Computed values

formula & space group & case & theory & remark & result \\
\hline
WC-type CrC (11$\bar{2}$0) & - & 6.7 Å thin film & optB88-vdW & doubtful & density of states within about 0.2 eV of the Fermi level 0.643 states/eV per atom \\
L12 TaCo$_3$ & - & - & RPBE & - & density of states within about 0.2 eV of the Fermi level 0.885 states/eV per atom; mean Fermi velocity 2.704 10⁵ m/s \\
orthorhombic RuB$_2$ (100) & - & 7.1 Å thin film & DFT-PBEsol & - & density of states within about 0.2 eV of the Fermi level 0.291 states/eV per atom \\
WGeSi (110) & I4mm, #107 & 4.6 Å thin film & DFT-PBE & doubtful & density of states within about 0.2 eV of the Fermi level 0.880 states/eV per atom \\
Pt$_2$Ni$_3$Cu & - & thin film exposing the (001) face, approximately 12 Å in thickness, {101}-oriented with respect to the parent tetragonal axes & RPBE & doubtful & density of states within about 0.2 eV of the Fermi level 1.755 states/eV per atom \\
Sc$_3$CoC$_4$ (010) & Immm, #71 & 6.4 Å thin film & DFT-PBE & - & density of states within about 0.2 eV of the Fermi level 0.665 states/eV per atom \\
W2Mo3 & C2/m & (100) surface, 19.4 Å film & DFT-r2SCAN & - & density of states within about 0.2 eV of the Fermi level 0.619 states/eV per atom \\
Pb$_3$CSe & P3m1, #156 & - & DFT-PBE & - & density of states within about 0.2 eV of the Fermi level 0.387 states/eV per atom \\
TiAl2 & Cmmm & (010) surface, 6.0 Å film & DFT-PBE & - & density of states within about 0.2 eV of the Fermi level 0.422 states/eV per atom \\
NiFe & - & thin film exposing the (110) face, ~9 Å slab cut parallel to the {100} planes of the cubic parent structure & PW91 & - & density of states within about 0.2 eV of the Fermi level 0.855 states/eV per atom; largest spin moment on one atom 2.945 μB \\
AuIn$_2$Sn$_2$ (010) & Fmm2, #42 & 7.3 Å thin film & DFT-PBEsol & - & density of states within about 0.2 eV of the Fermi level 0.472 states/eV per atom \\
NiAs-type CrTe (10$\bar{1}$0) & - & 3.5 Å thin film & DFT-PBEsol & - & density of states within about 0.2 eV of the Fermi level 0.336 states/eV per atom; spin polarisation near the Fermi level 64.78 %; largest spin moment on one atom 3.397 μB \\